First-principles data

rhombohedral Sc2CSe (space group #166), (11-20) facet, 5.3 Å slab
functional: DFT (PBEsol)
work function: 3.67 eV

orthorhombic titanium nickel silicide (TiNiSi2) (space group #59), (001) facet, 14.5 Å slab
functional: RPBE
work function: 3.23 eV

cubic cobalt (space group #225), (001) facet, 3.5 Å slab
functional: DFT (PBEsol)
work function: 4.76 eV
observed: Co (fcc, Fm-3m): work function 5 eV

orthorhombic titanium niobium nitride (Ti2NbN3) (space group #71), (001) facet, 18.3 Å slab
functional: DFT (PBE)
work function: 3.41 eV

tetragonal copper(II) selenide (space group #129), two-dimensional (2D) nanosheet, 2-layer
functional: r2SCAN+D3(BJ)
work function: 5.78 eV

orthorhombic Pt-Ni-Al compound PtNiAl2 (space group #47), (110) facet, 8.5 Å slab
functional: DFT (PBE)
work function: 4.77 eV

orthorhombic platinum indium arsenide (Pt2InAs) (space group #31), (100) facet, 3.7 Å slab
functional: r2SCAN+rVV10
work function: 4.49 eV

ScSbSe2Te (space group R3m), sheet, 3 layers
functional: DFT (r2SCAN)
remark: doubtful
work function: 5.90 eV

orthorhombic ordered WGe0.5Si1.5 (space group #38), (010) facet, 9.2 Å slab
functional: DFT (PBEsol)
work function: 4.48 eV

cubic cadmium oxide (space group #225), (110) facet, 6.6 Å slab
functional: DFT (PBEsol)
work function: 5.07 eV

ZrSnS2Se2 (space group P2/m), sheet, 1 layer
functional: DFT (LDA)
work function: 6.29 eV

cubic hafnium phosphide (space group #225), (001) facet, 13.1 Å slab
functional: DFT (PBEsol)
work function: 3.83 eV